crystal  space group  case  theory  remark  result
otherwise H-covered Si(110)  -  band of the rock of CH3 bonded to Si (mixed with the wag of SiH2 bonded to C and Ge; 2 modes per cell) at the reacting site after the step SiH3CH3(g) → SiH2CH3* + H* (at two bonded surface atoms (bare Ge and bare Ge)), 1.3 nm² cell  PBEsol  the product may have lower forms  harmonic freq. (intensity-weighted avg.) 825 1/cm
α-cristobalite SiO2(101) with a single-silanol density of 4.9 nm⁻²  -  gain peak (mostly the antisymmetric C-H stretch of CH3 bonded to N) in the infrared difference spectrum (after less before, reacting groups only, field normal to the surface, 20 cm-1 line width) of the step O-Mo(NMe2)3* → O-MoH(NMe2)2* + MeN=CH2 (earlier: Mo(NMe2)4 binds at O-H and loses NMe2 as HNMe2), cell area 1.6 nm²  r2SCAN+rVV10  such values missed their lab check in r2SCAN+rVV10; the product may have lower forms  harmonic frequency 3062 1/cm
amorphous InGaZnO4 with 6.9 OH/nm²  -  band of the Ga-O stretch of O bonded to Ga and W (mixed with the W-O stretch of O bonded to Ga and W; one mode per cell) at the reacting site after the step O-WF5* + H2O → O-WF4(OH)* + HF (earlier: WF6 binds at O-H and loses F as HF), cell area 1.2 nm²  r2SCAN+rVV10  such values missed their lab check in r2SCAN+rVV10; one small patch, and a learned potential made the glass; the product may have lower forms; less sure, as it couples to atoms that were held  harmonic frequency 462 1/cm; harmonic frequency of the deuterated isotopologue (D replacing H) 449 1/cm
zinc-blende GaAs  F-43m  Si on Ga's site next to a vacancy of Ga, charge 0, Cs symmetry, local vibrational mode: the 2nd highest of 3  HSE06 at r2SCAN's lattice  the ground state's spin is unsure  harmonic vibrational frequency (64-site supercell, single k-point) 373 1/cm
B1 MgO  -  defect pair of substitutional N on the O site and substitutional Li on the Mg site (NO–LiMg), charge +3, Cs symmetry, local vibrational mode: the highest of 3  PBEsol at r2SCAN's lattice  its lab check passed, but had no case like this  harmonic vibrational frequency 1013 1/cm
rhombohedral LaAlO3  R-3c  N on O's site next to a vacancy of Al, charge +2, C1 symmetry, local vibrational mode: the 2nd highest of 3 found about its light atoms, an asymmetric O-N-O stretch  RPBE at r2SCAN's lattice  its lab check passed, but had no case like this  harmonic vibrational frequency 1144 1/cm
ZrSiO4  I4_1/amd  defect pair of interstitial H and substitutional La on the Zr site (H_{i}–La_{Zr}), charge 0, C1 symmetry, local vibrational mode: the 3rd highest of 4, mostly of atoms other than the defect's H, in a phonon gap  RPBE at r2SCAN's lattice  its lab check passed, but had no case like this  harmonic vibrational frequency (96-site supercell, single k-point) 788 1/cm
bare Ag(111)  -  band of the antisymmetric N-C stretch of CH3 bonded to N (mixed with the rock of CH3 bonded to N; one mode per cell) at the reacting site after the step SiMe3(NMe2) → SiMe3* + NMe2*, 1.2 nm² cell  r2SCAN+rVV10  such values missed their lab check in r2SCAN+rVV10; the product may have lower forms  harmonic frequency 1143 1/cm
adsorbate-free Ir(111)  -  gain peak (mostly the rock of CH3 bonded to N; the higher in wavenumber of 2 such) in the infrared difference spectrum (after less before, reacting groups only, field normal to the surface, 20 cm-1 line width) of the step Ti(NMe2)4 → Ti(NMe2)3* + NMe2*, cell area 1.0 nm²  r2SCAN+rVV10  such values missed their lab check in r2SCAN+rVV10; the product may have lower forms  harmonic frequency 1266 1/cm
wurtzite AlN  P6_3mc  defect pair of substitutional Zr on the Al site and substitutional B on the Al site (ZrAl–BAl), charge -1, Cs symmetry, local vibrational mode: the 2nd highest of 2  r2SCAN  may lie within the host's longitudinal optical band  harmonic vibrational frequency 943 1/cm; ω_harm (defect B: ¹¹B → ¹⁰B) 969 1/cm
adsorbate-free Al(111)  -  band of the C-C stretch of CH bonded to two C (mixed with the bend of CH bonded to two C; the highest in wavenumber of 4 such; one mode per cell) at the reacting site after the step RuCp2 → Ru(C5H5)* + C5H5*, cell area 1.1 nm²  PBEsol  such values missed their lab check in r2SCAN+rVV10; the product may have lower forms  harmonic frequency 1424 1/cm
adsorbate-free W(110)  -  band of the in-plane vibration of H bonded to three W (mixed with the up-and-down vibration of H bonded to three W; the higher in wavenumber of 2 such; one mode per cell) at the reacting site after the step aniline → NHPh* + H* (aniline dissociates at a bond to H), cell area 1.1 nm²  r2SCAN+rVV10  such values missed their lab check in r2SCAN+rVV10; the product may have lower forms  harmonic frequency 876 1/cm; harmonic frequency of the deuterated isotopologue (D replacing H) 620 1/cm
cubic BAs  F-43m  C on As's site next to interstitial H, charge -1, C3v symmetry, local vibrational mode: the 2nd highest of 7 found about its light atoms, a bend or wag of H across its bond to B, 2-fold degenerate  RPBE at r2SCAN's lattice  further local modes may be missing  harmonic vibrational frequency (64-site supercell, single k-point) 882 1/cm
Si3N4(0001) (β phase, clean surface)  -  band of the C-C stretch of CH3 bonded to C (mixed with the rock of CH3 bonded to C; the highest in wavenumber of 3 such; 4 modes per cell) at the reacting site after the step Hf(NEtMe)4 → Hf(NEtMe)3* + NEtMe*, cell area 1.5 nm²  PBEsol  such values missed their lab check in r2SCAN+rVV10; the product may have lower forms  harmonic freq. (intensity-weighted avg.) 1041 1/cm
4H-SiC  -  defect pair of interstitial O and substitutional Al on the Si site (O_{i}–Al_{Si}), 4H polytype, charge 0, Cs symmetry, local vibrational mode: the 2nd highest of 2, mostly of atoms other than the defect's O  HSE06 at r2SCAN's lattice  may lie within the host's longitudinal optical band  harmonic vibrational frequency 1014 1/cm
wurtzite GaN  P63mc  As on N's site next to Be on Ga's site, charge 0, Cs symmetry, local vibrational mode: the highest of 2, in a phonon gap  PBEsol at r2SCAN's lattice  its lab check passed, but had no case like this  harmonic vibrational frequency 408 1/cm
bare Ru(0001)  -  band of the antisymmetric N-C stretch of CH3 bonded to N (mixed with the rock of CH3 bonded to N; one mode per cell) at the reacting site before the step NMe2* → MeN=CH2* + H* (earlier: NMe2 is adsorbed alone), 1.0 nm² cell  PBEsol  such values missed their lab check in r2SCAN+rVV10  harmonic frequency 1127 1/cm
zinc-blende InP  -  defect pair of substitutional Si on the In site and substitutional N on the P site (SiIn–NP), charge +1, C3v symmetry, local vibrational mode: the 3rd highest of 6  r2SCAN  may lie within the host's longitudinal optical band  harmonic vibrational frequency 357 1/cm; harmonic vibrational frequency (64-site supercell, single k-point) 354 1/cm; harmonic frequency with the defect's ²⁸Si replaced by ³⁰Si 354 1/cm; harmonic wavenumber after ¹⁴N → ¹⁵N isotopic substitution at the defect N atom 355 1/cm
monoclinic Ga2O3  -  defect pair of interstitial H and substitutional Zr on the Ga site (H_{i}–Zr_{Ga}), charge 0, at a 6-fold site of Ga, Cs symmetry, local vibrational mode: the 2nd highest of 3  PBEsol at r2SCAN's lattice  -  harmonic vibrational frequency (80-site supercell, single k-point) 1241 1/cm
Si0.5Ge0.5(100), with OH on each dimer's Si and H on its Ge, on alternate sides of the row  -  band of the Si-O stretch of O bonded to Mo and Si (mixed with the Mo-O stretch of O bonded to Mo and Si; bend of GeH bonded to three Si; one mode per cell) at the reacting site after the step O-H* + MoO2Cl2 → O-MoO2Cl* + HCl, cell area 1.2 nm²  r2SCAN+rVV10  one random arrangement of the alloy; the product may have lower forms  harmonic frequency 517 1/cm
adsorbate-free Mo(110)  -  band of the antisymmetric Mo-C stretch of C bonded to three Mo and O (mixed with the skeletal bend at C bonded to three Mo and O; one mode per cell) at the reacting site after the step Ru(dmbd)(CO)3 → Ru(dmbd)(CO)2* + CO* (dmbd = 2,3-dimethylbutadiene), cell area 1.1 nm²  PBEsol  such values missed their lab check in r2SCAN+rVV10; the product may have lower forms  harmonic frequency 300 1/cm
clean monoclinic HfO2(-111) surface  -  band of the rock of CH3 bonded to Si (the highest in wavenumber of 3 such; 3 modes per cell) at the reacting site after the step SiMe3Cl → SiMe3* + Cl*, cell area 1.3 nm²  r2SCAN+rVV10  such values missed their lab check in r2SCAN+rVV10; the product may have lower forms  harmonic freq. (intensity-weighted avg.) 855 1/cm; harmonic frequency of the deuterated isotopologue (D replacing H) 735 1/cm
rutile SnO2  P42/mnm  N on O's site next to interstitial H, charge 0, Cs symmetry, local vibrational mode: the 3rd highest of 4, a bend or wag of H across its bond to N  r2SCAN  -  harmonic vibrational frequency 961 1/cm; harmonic wavenumber after ¹⁴N → ¹⁵N isotopic substitution at the defect N atom 958 1/cm
Ge(111), with one H on each top Ge atom  -  band of the skeletal bend at Mo bonded to Cl, Ge and two O (one mode per cell) at the reacting site after the step Ge-H* + MoO2Cl2 → Ge-MoO2Cl* + HCl, 1.2 nm² cell  r2SCAN+rVV10  the product may have lower forms  harmonic frequency 328 1/cm; harmonic frequency of the deuterated isotopologue (D replacing H) 328 1/cm